Relaxed structures from a DFT study of atomic C adsorbed on Ir(111) precovered with 7.8 CO per nm²

They can include metastable forms and reference structures, such as a clean host or a free molecule. Learned potentials proposed many of the starting structures, and made any amorphous part.

A slab (C9Ir96O8), relaxed in rev-vdW-DF2 with the first 64 atoms held:
113
Lattice="10.9144 0 0 -5.4572 9.4522 0 0 0 27.5" pbc="T T F"
Ir 1.364 0.788 6
Ir 4.093 0.788 6
Ir 6.822 0.788 6
Ir 9.55 0.788 6
Ir 0 3.151 6
Ir 2.729 3.151 6
Ir 5.457 3.151 6
Ir 8.186 3.151 6
Ir -1.364 5.514 6
Ir 1.364 5.514 6
Ir 4.093 5.514 6
Ir 6.822 5.514 6
Ir -2.729 7.877 6
Ir 0 7.877 6
Ir 2.729 7.877 6
Ir 5.457 7.877 6
Ir 0 0 8.228
Ir 2.729 0 8.228
Ir 5.457 0 8.228
Ir 8.186 0 8.228
Ir -1.364 2.363 8.228
Ir 1.364 2.363 8.228
Ir 4.093 2.363 8.228
Ir 6.822 2.363 8.228
Ir -2.729 4.726 8.228
Ir 0 4.726 8.228
Ir 2.729 4.726 8.228
Ir 5.457 4.726 8.228
Ir -4.093 7.089 8.228
Ir -1.364 7.089 8.228
Ir 1.364 7.089 8.228
Ir 4.093 7.089 8.228
Ir 0 1.575 10.456
Ir 2.729 1.575 10.456
Ir 5.457 1.575 10.456
Ir 8.186 1.575 10.456
Ir -1.364 3.938 10.456
Ir 1.364 3.938 10.456
Ir 4.093 3.938 10.456
Ir 6.822 3.938 10.456
Ir -2.729 6.301 10.456
Ir 0 6.301 10.456
Ir 2.729 6.301 10.456
Ir 5.457 6.301 10.456
Ir -4.093 8.665 10.456
Ir -1.364 8.665 10.456
Ir 1.364 8.665 10.456
Ir 4.093 8.665 10.456
Ir 1.364 0.788 12.684
Ir 4.093 0.788 12.684
Ir 6.822 0.788 12.684
Ir 9.55 0.788 12.684
Ir 0 3.151 12.684
Ir 2.729 3.151 12.684
Ir 5.457 3.151 12.684
Ir 8.186 3.151 12.684
Ir -1.364 5.514 12.684
Ir 1.364 5.514 12.684
Ir 4.093 5.514 12.684
Ir 6.822 5.514 12.684
Ir -2.729 7.877 12.684
Ir 0 7.877 12.684
Ir 2.729 7.877 12.684
Ir 5.457 7.877 12.684
Ir 0.012 0.007 14.903
Ir -1.349 2.373 14.912
Ir 4.073 2.354 14.885
Ir 6.829 2.376 14.891
Ir -2.72 4.716 14.919
Ir 0.004 4.716 14.927
Ir 2.72 4.724 14.899
Ir 5.456 4.72 14.883
Ir -4.081 7.094 14.89
Ir -1.356 7.079 14.858
Ir 1.373 7.09 14.938
Ir 4.089 7.085 14.886
Ir -2.743 9.448 14.926
Ir 0.003 9.432 14.891
Ir 2.731 9.448 14.893
Ir 1.359 2.352 14.965
Ir 5.477 1.571 17.031
Ir 8.175 1.571 17.04
Ir 4.11 3.928 17.028
Ir 5.468 6.284 17.04
Ir 4.099 8.655 17.035
Ir -2.777 6.265 17.088
Ir 0.068 6.274 17.113
Ir -1.343 8.71 17.094
Ir -0.03 1.542 17.293
Ir 2.788 1.561 17.297
Ir -1.387 3.914 17.275
Ir 1.397 3.943 17.265
Ir 6.775 3.924 17.31
Ir 2.789 6.314 17.303
Ir -4.125 8.625 17.268
Ir 1.407 8.714 17.309
C -1.346 7.077 18.146
C -0.254 1.378 19.119
C 3.091 1.462 19.121
C 6.446 3.891 19.129
C 1.471 3.985 19.114
C -1.497 4.098 19.112
C 3.144 6.414 19.117
C -4.133 8.295 19.092
C 1.322 8.91 19.143
O 3.386 6.504 20.243
O -4.129 8.066 20.224
O -0.4 1.27 20.261
O 3.291 1.384 20.257
O 6.206 3.87 20.26
O 1.518 3.999 20.268
O -1.577 4.239 20.255
O 1.259 9.042 20.289

A slab (C9Ir96O8), relaxed in rev-vdW-DF2 with the first 64 atoms held:
113
Lattice="10.9144 0 0 -5.4572 9.4522 0 0 0 27.5" pbc="T T F"
Ir 1.364 0.788 6
Ir 4.093 0.788 6
Ir 6.822 0.788 6
Ir 9.55 0.788 6
Ir 0 3.151 6
Ir 2.729 3.151 6
Ir 5.457 3.151 6
Ir 8.186 3.151 6
Ir -1.364 5.514 6
Ir 1.364 5.514 6
Ir 4.093 5.514 6
Ir 6.822 5.514 6
Ir -2.729 7.877 6
Ir 0 7.877 6
Ir 2.729 7.877 6
Ir 5.457 7.877 6
Ir 0 0 8.228
Ir 2.729 0 8.228
Ir 5.457 0 8.228
Ir 8.186 0 8.228
Ir -1.364 2.363 8.228
Ir 1.364 2.363 8.228
Ir 4.093 2.363 8.228
Ir 6.822 2.363 8.228
Ir -2.729 4.726 8.228
Ir 0 4.726 8.228
Ir 2.729 4.726 8.228
Ir 5.457 4.726 8.228
Ir -4.093 7.089 8.228
Ir -1.364 7.089 8.228
Ir 1.364 7.089 8.228
Ir 4.093 7.089 8.228
Ir 0 1.575 10.456
Ir 2.729 1.575 10.456
Ir 5.457 1.575 10.456
Ir 8.186 1.575 10.456
Ir -1.364 3.938 10.456
Ir 1.364 3.938 10.456
Ir 4.093 3.938 10.456
Ir 6.822 3.938 10.456
Ir -2.729 6.301 10.456
Ir 0 6.301 10.456
Ir 2.729 6.301 10.456
Ir 5.457 6.301 10.456
Ir -4.093 8.665 10.456
Ir -1.364 8.665 10.456
Ir 1.364 8.665 10.456
Ir 4.093 8.665 10.456
Ir 1.364 0.788 12.684
Ir 4.093 0.788 12.684
Ir 6.822 0.788 12.684
Ir 9.55 0.788 12.684
Ir 0 3.151 12.684
Ir 2.729 3.151 12.684
Ir 5.457 3.151 12.684
Ir 8.186 3.151 12.684
Ir -1.364 5.514 12.684
Ir 1.364 5.514 12.684
Ir 4.093 5.514 12.684
Ir 6.822 5.514 12.684
Ir -2.729 7.877 12.684
Ir 0 7.877 12.684
Ir 2.729 7.877 12.684
Ir 5.457 7.877 12.684
Ir 0.001 0.011 14.915
Ir 8.192 0.002 14.918
Ir 1.365 2.344 14.918
Ir 4.095 2.349 14.884
Ir 6.838 2.369 14.909
Ir 9.548 2.363 14.938
Ir -0.006 4.714 14.9
Ir 2.723 4.727 14.882
Ir 5.469 4.723 14.878
Ir 8.196 4.706 14.924
Ir -4.086 7.098 14.887
Ir -1.362 7.088 14.851
Ir 1.371 7.096 14.918
Ir 4.08 7.092 14.899
Ir 0.012 9.438 14.896
Ir -2.746 9.451 14.933
Ir 5.462 1.575 17.036
Ir 4.098 3.931 17.024
Ir 5.456 6.295 17.037
Ir 1.4 3.942 17.051
Ir -2.773 6.271 17.077
Ir 0.076 6.256 17.088
Ir 4.102 8.636 17.057
Ir -1.349 8.716 17.094
Ir 0.023 1.57 17.268
Ir 2.785 1.593 17.302
Ir 8.172 1.564 17.264
Ir -1.334 3.943 17.281
Ir 6.774 3.965 17.308
Ir 2.772 6.261 17.311
Ir -4.123 8.633 17.277
Ir 1.385 8.662 17.292
C -1.347 7.078 18.128
C 0.107 1.567 19.114
C 8.082 1.575 19.109
C 3.112 1.698 19.121
C -1.239 4.21 19.109
C 6.486 4.156 19.125
C 2.933 6.059 19.142
C -4.112 8.316 19.101
C 1.163 8.546 19.123
O -1.188 4.404 20.247
O -4.091 8.097 20.235
O 0.174 1.565 20.267
O 8.02 1.6 20.263
O 3.349 1.758 20.25
O 6.289 4.3 20.255
O 3.045 5.912 20.282
O 0.997 8.441 20.26

A slab (C9Ir96O8), relaxed in rev-vdW-DF2 with the first 64 atoms held:
113
Lattice="10.9144 0 0 -5.4572 9.4522 0 0 0 27.5" pbc="T T F"
Ir 1.364 0.788 6
Ir 4.093 0.788 6
Ir 6.822 0.788 6
Ir 9.55 0.788 6
Ir 0 3.151 6
Ir 2.729 3.151 6
Ir 5.457 3.151 6
Ir 8.186 3.151 6
Ir -1.364 5.514 6
Ir 1.364 5.514 6
Ir 4.093 5.514 6
Ir 6.822 5.514 6
Ir -2.729 7.877 6
Ir 0 7.877 6
Ir 2.729 7.877 6
Ir 5.457 7.877 6
Ir 0 0 8.228
Ir 2.729 0 8.228
Ir 5.457 0 8.228
Ir 8.186 0 8.228
Ir -1.364 2.363 8.228
Ir 1.364 2.363 8.228
Ir 4.093 2.363 8.228
Ir 6.822 2.363 8.228
Ir -2.729 4.726 8.228
Ir 0 4.726 8.228
Ir 2.729 4.726 8.228
Ir 5.457 4.726 8.228
Ir -4.093 7.089 8.228
Ir -1.364 7.089 8.228
Ir 1.364 7.089 8.228
Ir 4.093 7.089 8.228
Ir 0 1.575 10.456
Ir 2.729 1.575 10.456
Ir 5.457 1.575 10.456
Ir 8.186 1.575 10.456
Ir -1.364 3.938 10.456
Ir 1.364 3.938 10.456
Ir 4.093 3.938 10.456
Ir 6.822 3.938 10.456
Ir -2.729 6.301 10.456
Ir 0 6.301 10.456
Ir 2.729 6.301 10.456
Ir 5.457 6.301 10.456
Ir -4.093 8.665 10.456
Ir -1.364 8.665 10.456
Ir 1.364 8.665 10.456
Ir 4.093 8.665 10.456
Ir 1.364 0.788 12.684
Ir 4.093 0.788 12.684
Ir 6.822 0.788 12.684
Ir 9.55 0.788 12.684
Ir 0 3.151 12.684
Ir 2.729 3.151 12.684
Ir 5.457 3.151 12.684
Ir 8.186 3.151 12.684
Ir -1.364 5.514 12.684
Ir 1.364 5.514 12.684
Ir 4.093 5.514 12.684
Ir 6.822 5.514 12.684
Ir -2.729 7.877 12.684
Ir 0 7.877 12.684
Ir 2.729 7.877 12.684
Ir 5.457 7.877 12.684
Ir 2.734 0.003 14.89
Ir -1.351 2.376 14.883
Ir 1.387 2.377 14.912
Ir 6.799 2.365 14.889
Ir -2.721 4.727 14.892
Ir 0.001 4.719 14.923
Ir 2.738 4.723 14.946
Ir 5.443 4.731 14.906
Ir -1.357 7.085 14.862
Ir 1.371 7.081 14.896
Ir 6.82 7.087 14.893
Ir 2.739 9.438 14.874
Ir 5.454 9.447 14.879
Ir 0.006 9.45 14.894
Ir 4.089 2.358 14.954
Ir 4.099 7.079 14.959
Ir 0.005 1.564 17.027
Ir 8.192 1.569 17.017
Ir 6.834 3.925 17.034
Ir -4.113 8.679 17.021
Ir 1.409 8.68 17.028
Ir -2.763 6.271 17.104
Ir 0.05 6.274 17.11
Ir -1.349 8.697 17.104
Ir 4.129 3.924 17.25
Ir 2.713 1.513 17.309
Ir 5.526 1.529 17.321
Ir -1.407 3.876 17.305
Ir 1.341 3.917 17.278
Ir 2.715 6.331 17.28
Ir 5.515 6.314 17.301
Ir 4.108 8.721 17.307
C -1.351 7.085 18.164
C 2.606 1.181 19.125
C 5.816 1.316 19.134
C -1.753 3.824 19.12
C 1.206 3.857 19.121
C 4.237 3.878 19.096
C 5.816 6.408 19.125
C 2.576 6.513 19.118
C 4.165 9.096 19.117
O -2.008 3.791 20.246
O 4.298 3.842 20.249
O 4.213 9.35 20.244
O 2.548 0.945 20.255
O 6.015 1.156 20.262
O 1.116 3.815 20.272
O 6.014 6.498 20.26
O 2.492 6.642 20.263

A slab (C8Ir96O8), relaxed in rev-vdW-DF2 with the first 64 atoms held:
112
Lattice="10.9144 0 0 -5.4572 9.4522 0 0 0 27.5" pbc="T T F"
Ir 1.364 0.788 6
Ir 4.093 0.788 6
Ir 6.822 0.788 6
Ir 9.55 0.788 6
Ir 0 3.151 6
Ir 2.729 3.151 6
Ir 5.457 3.151 6
Ir 8.186 3.151 6
Ir -1.364 5.514 6
Ir 1.364 5.514 6
Ir 4.093 5.514 6
Ir 6.822 5.514 6
Ir -2.729 7.877 6
Ir 0 7.877 6
Ir 2.729 7.877 6
Ir 5.457 7.877 6
Ir 0 0 8.228
Ir 2.729 0 8.228
Ir 5.457 0 8.228
Ir 8.186 0 8.228
Ir -1.364 2.363 8.228
Ir 1.364 2.363 8.228
Ir 4.093 2.363 8.228
Ir 6.822 2.363 8.228
Ir -2.729 4.726 8.228
Ir 0 4.726 8.228
Ir 2.729 4.726 8.228
Ir 5.457 4.726 8.228
Ir -4.093 7.089 8.228
Ir -1.364 7.089 8.228
Ir 1.364 7.089 8.228
Ir 4.093 7.089 8.228
Ir 0 1.575 10.456
Ir 2.729 1.575 10.456
Ir 5.457 1.575 10.456
Ir 8.186 1.575 10.456
Ir -1.364 3.938 10.456
Ir 1.364 3.938 10.456
Ir 4.093 3.938 10.456
Ir 6.822 3.938 10.456
Ir -2.729 6.301 10.456
Ir 0 6.301 10.456
Ir 2.729 6.301 10.456
Ir 5.457 6.301 10.456
Ir -4.093 8.665 10.456
Ir -1.364 8.665 10.456
Ir 1.364 8.665 10.456
Ir 4.093 8.665 10.456
Ir 1.364 0.788 12.684
Ir 4.093 0.788 12.684
Ir 6.822 0.788 12.684
Ir 9.55 0.788 12.684
Ir 0 3.151 12.684
Ir 2.729 3.151 12.684
Ir 5.457 3.151 12.684
Ir 8.186 3.151 12.684
Ir -1.364 5.514 12.684
Ir 1.364 5.514 12.684
Ir 4.093 5.514 12.684
Ir 6.822 5.514 12.684
Ir -2.729 7.877 12.684
Ir 0 7.877 12.684
Ir 2.729 7.877 12.684
Ir 5.457 7.877 12.684
Ir 0.016 0.007 14.911
Ir 2.713 0.007 14.912
Ir -1.349 2.378 14.921
Ir 4.075 2.358 14.89
Ir 6.835 2.374 14.895
Ir 0.014 4.712 14.912
Ir 2.722 4.725 14.905
Ir 5.455 4.72 14.887
Ir 8.18 4.711 14.904
Ir -4.089 7.093 14.883
Ir -1.352 7.079 14.883
Ir 1.383 7.085 14.926
Ir 4.089 7.091 14.886
Ir 0.001 9.449 14.883
Ir 2.728 9.449 14.899
Ir 1.358 2.351 14.964
Ir 5.477 1.572 17.027
Ir 8.175 1.564 17.046
Ir 4.111 3.928 17.029
Ir -2.714 6.305 17.031
Ir 5.473 6.295 17.033
Ir -1.344 8.629 17.045
Ir 4.098 8.66 17.037
Ir -0.014 6.321 17.055
Ir -0.03 1.545 17.283
Ir 2.793 1.55 17.284
Ir 6.783 3.93 17.295
Ir -1.381 3.968 17.274
Ir 1.389 3.954 17.252
Ir 2.779 6.319 17.285
Ir -4.076 8.603 17.282
Ir 1.353 8.685 17.307
C -0.245 1.392 19.112
C 3.113 1.447 19.105
C 6.473 3.913 19.118
C 1.479 3.995 19.099
C -1.477 4.216 19.103
C 3.128 6.426 19.099
C -4.053 8.271 19.102
C 1.223 8.852 19.14
O 3.323 1.368 20.239
O -1.543 4.392 20.244
O 3.366 6.523 20.227
O -4.03 8.042 20.235
O -0.382 1.295 20.257
O 6.249 3.901 20.252
O 1.54 4.002 20.253
O 1.13 8.959 20.287
